DFT results

## C12H8N4O9 in P-1, no. 2
r2SCAN+rVV10 results
electron effective mass for density of states calculations: 7.1 mₑ
Nc at 300 K: 4.8e+20 cm^-3
energy offset of the second conduction band from the first: 0.01 eV
mdh*: 14 mₑ
effective density of states at the valence band edge at 300 K: 1.4e+21 cm^-3
splitting of the top two valence bands: 0.06 eV

## Li2MgPuSe4 in P2/m
r2SCAN results
electron effective mass for density of states calculations: 12 mₑ
Nc at 300 K: 1.1e+21 cm^-3
spacing of the two lowest conduction bands in the spin channel of the CBM: 0.00 eV
effective mass of a hole (m*h): 1.5 mₑ
mdh*: 2.1 mₑ
effective density of states at the valence band edge at 300 K: 7.5e+19 cm^-3